With r²SCAN, we obtain for Ga2Y8InMg5 [No. 65] (small pair separation) a minimum In–In separation of 3.746 Å.